Calculated properties

DFT (PBEsol) gives Bi1 Sc4 Se3 (Pmmm) a D(E) averaged from about 0.2 eV below to about 0.2 eV above E_F of 0.545 states/eV per atom.